Computed values

[HISS] Zr5HfMg3N3 (space group Cm): density of states within about 0.4 eV of the Fermi energy = 0.389 states/eV per atom
[HSE06+D3(BJ)] Pb2ZnMgBr8 (space group C2/m), uniaxial strain ε = -3% along [010] (remark: without LO-TO splitting): highest-frequency Γ mode without LO–TO splitting = 244 cm-1